Formula	Symmetry	Case	Method	Calculated E_gap [eV]
Mg2YSbO6	R3	+2.4% shear strain between [0001] and [1-100]	HSE06 hybrid DFT	5.34